Computed values

Sr2FeTl2O6 (space group I4/mmm) was studied in PBE+U, where its formation energy equals -1.9 eV per atom.